Computed values

rev-vdW-DF2 run on TaRh in Pnma, no. 62 finished: calculated Eg = 0.00 eV [experimental value: TaRh (phase not stated): band gap = 0 eV (a metal, no gap)]
rVV10 run on carbon diselenide (CSe₂) in Cmce, no. 64, P = 4.5 GPa finished: lowest Γ-point phonon frequency excluding acoustic modes (imaginary reported as negative) = 56.36 cm^-1